orthorhombic KO2Cl [Cmcm, orthorhombic]
functional: PBEsol
average ε∞: 2.638
isotropically averaged refractive index n(λ → ∞): 1.624

MgY2GeN4 [I-42m]
functional: LDA
average ε∞: 6.307
isotropically averaged refractive index n(λ → ∞): 2.511
extraordinary minus ordinary refractive index: 0.050

AlB2PAs2 [Imm2]
functional: PBEsol
remark: doubtful
average ε∞: 10.66
average lattice thermal conductivity at 300 K: 92.47 W/m·K
Tr(κL)/3 at 300 K with zero isotopic mass variance: 93.28 W/m·K
isotropically averaged refractive index n(λ → ∞): 3.264

monoclinic BaSr3Mg2Sb3As [Cm, monoclinic]
functional: PBEsol
remark: doubtful
average ε∞: 10.09
isotropically averaged refractive index n(λ → ∞): 3.176

orthorhombic CsRbO2 [C222_1, orthorhombic]
functional: LDA
average ε∞: 3.123
isotropically averaged refractive index n(λ → ∞): 1.767

rhombohedral Hg3Mg4Se7 [R3, rhombohedral]
functional: PBEsol
remark: doubtful
average ε∞: 7.225
isotropically averaged refractive index n(λ → ∞): 2.688

monoclinic In2AlGaS4 [Cm, monoclinic]
functional: r²SCAN+D3(BJ)
average ε∞: 8.162
isotropically averaged refractive index n(λ → ∞): 2.857

monoclinic LuInO2F2 [Pc, monoclinic]
functional: r²SCAN+D4
average ε∞: 3.314
isotropically averaged refractive index n(λ → ∞): 1.821

tetragonal Na2TlPSe4 [I-42m, tetragonal]
functional: AK13
average ε∞: 4.247
isotropically averaged refractive index n(λ → ∞): 2.061
extraordinary minus ordinary refractive index: 0.115

Ca2MgO3 [P-3m1]
functional: r²SCAN+D3(BJ)
average ε∞: 3.453
isotropically averaged refractive index n(λ → ∞): 1.858
extraordinary minus ordinary refractive index: -0.001

trigonal K2PdF6 (potassium hexafluoropalladate(IV)) [P-3m1, trigonal]
functional: HLE16
average ε∞: 2.285
isotropically averaged refractive index n(λ → ∞): 1.512
extraordinary minus ordinary refractive index: -0.058

trigonal NaCu3SSe [P3m1, trigonal]
functional: r2SCAN
remark: doubtful
average ε∞: 6.457
isotropically averaged refractive index n(λ → ∞): 2.541